Computed values

- rhombohedral Rb₂PbCr₂O₈ [R3̄m], (011̄2) facet, O termination above Rb, from the bulk band edges: r2SCAN ionisation energy 6.25 eV